Computed values

SiP<sub>2</sub>O<sub>7</sub> (P6<sub>3</sub>/m), spin-restricted; r2SCAN; ΔE<sub>f</sub> -2.50 eV atom⁻¹
MgZn2Cl6 (C2/c); r2SCAN+rVV10; ΔE<sub>f</sub> -1.67 eV atom⁻¹